DFT results

- HfZr2FeCu2Al3 (space group Amm2, no. 38): r2SCAN meta-GGA V_zz at the Hf nucleus -13.2 ×10²¹ V/m², hafnium electric field gradient (EFG) asymmetry parameter 0.30, modulus of the hafnium nuclear quadrupole coupling e²Qq/h 1076 MHz, highest nuclear quadrupole resonance frequency of hafnium 229 MHz, V_zz at the Zr nucleus -4.91 ×10²¹ V/m², zirconium electric field gradient (EFG) asymmetry parameter 0.05